Within r²SCAN, monoclinic SrCaPd₂In [Cc, No. 9] is found to have a mean Sr–neighbor distance (15 nearest neighbors) of 3.489 Å and a mean Ca–neighbor distance (15 nearest neighbors) of 3.485 Å.